PBEsol run on InNi2YLu (space group Amm2), +1% isotropic strain within the (100) plane finished: electronic DOS in a window of about ±0.2 eV centered on the Fermi energy = 0.543 states/eV per atom, strain energy = 1.781 meV/atom, half-trace of the in-plane stress tensor (compression negative) = 1.460 GPa
SCAN run on ordered WS1.25Se0.75 (space group Pm), +2% isotropic strain within the (001) plane finished: harmonic mean of the directional hole effective masses = 0.674 m0
PBEsol run on CSi2N4 (space group P21/m) finished: harmonic mean of the directional hole effective masses = 1.020 m0
r2SCAN run on K3Ni2Nb3O12 (space group P31m) finished: net spin moment = 0.3 Bohr magnetons per atom
r2SCAN run on dhcp aluminium (space group P63/mmc), ε_biax = +3% in the (0001) plane, all other strains zero finished: electronic DOS in a window of about ±0.2 eV centered on the Fermi energy = 0.391 states/eV per atom, mean Fermi speed = 13.54 10⁵ m/s, strain energy = 18.23 meV/atom, half-trace of the in-plane stress tensor (compression negative) = 5.484 GPa
r2SCAN run on BaFI (space group P4/nmm), using the BaFBr cell parameters finished: harmonic mean of the directional hole effective masses = 0.801 m0
PBEsol run on Al6WTa (space group P4/mmm) finished: D_calc = 7.162 g/cc, average nearest-neighbour interatomic distance = 2.746 Å, a-axis lattice constant = 3.987 Å, unit-cell edge length c = 7.681 Å, average distance from the Al site to its 12 nearest neighbors = 2.785 Å
revPBE run on titanium orthosilicate (space group F-43m) (remark: doubtful) finished: harmonic mean of the directional hole effective masses = 1.558 m0
HSE06@PBE run on hafnium dioxide (space group Pa-3) finished: theoretical band gap = 5.8 eV; vs expt.: HfO2 (monoclinic, P21/c): band gap = 5.7 eV
PET-MAD-S 1.6 (machine-learned potential) run on Ca4Al6O13 (space group I-43m), -2% biaxial strain in the (001) plane finished: strain energy = 4.929 meV/atom, half-trace of the in-plane stress tensor (compression negative) = -2.676 GPa
WC run on ReCl6 (space group R-3), -3% uniaxial strain along [0001] finished: net spin moment = 0.1 Bohr magnetons per atom
PBEsol run on rock-salt magnesium sulphide (space group Fm-3m), +1% isotropic strain within the (001) plane finished: harmonic mean of the directional hole effective masses = 0.484 m0, strain energy = 1.738 meV/atom, half-trace of the in-plane stress tensor (compression negative) = 1.609 GPa
GLLB-SC run on ordered Sn1.5Ge1.5N4 (space group R-3m), +2.25% isotropic strain within the (0001) plane finished: average electron effective mass = 0.12 m0
PET-OMat-S+D3(BJ) (machine-learned potential) run on In3GaSe4 (space group P3m1), +2% uniaxial strain along [11-20] finished: strain energy = 1.831 meV/atom, uniaxial tensile stress (negative in compression) = 1.048 GPa
LDA run on Zr2TiO6 (space group Immm), pressurized to 2.5 GPa finished: a-axis lattice constant = 3.506 Å, cell length b = 4.930 Å, unit-cell edge length c = 10.39 Å, D_calc = 6.036 g/cc, average nearest-neighbour interatomic distance = 2.093 Å, smallest first-neighbour distance of titanium = 2.067 Å
PBE run on BiGaNi6 (space group Pmm2), ε_biax = +4.5% in the (010) plane, all other strains zero finished: average nearest-neighbour interatomic distance = 2.568 Å, smallest first-neighbour distance of nickel = 2.486 Å, maximum first-shell Ni–neighbour separation r_max = 2.976 Å
HSEsol run on cubic strontium tin oxide finished: theoretical band gap = 2.6 eV; vs expt.: SrSnO3 (Pnma): optical gap = 3.88 eV (298 K, direct allowed, undoped sample, UV-visible absorption)
LDA run on Pb3SiGe4 (space group P-43m) finished: lowest zone-centre optic mode frequency (negative when imaginary) = 29.68 1/cm
PBE run on ordered Al0.5Ga0.5 (space group P4/mmm), pressurized to 8 GPa finished: theoretical band gap = 0.0 eV
vdW-DF-cx run on ReVS3Te (space group P3m1), using the MoReS3Te cell parameters finished: net spin moment = 0.1 Bohr magnetons per atom
PBE run on Al2CS (space group R-3m) finished: mean atomic volume = 12 Å3/atom
SevenNet-0 (machine-learned potential) run on ordered Sc0.75In0.25N (space group C2/m), -1.5% isotropic strain within the (001) plane finished: mean atomic volume = 12 Å3/atom
PBE run on ZrTi2PbO6 (space group I-42m) (remark: doubtful: it includes the strain energy of another functional's geometry) finished: E_f = -2.5 eV atom⁻¹
LAK run on Pt2GeSi (space group Pmc21), +1.5% uniaxial strain along [010], other dimensions held finished: electronic DOS in a window of about ±0.4 eV centered on the Fermi energy = 0.231 states/eV per atom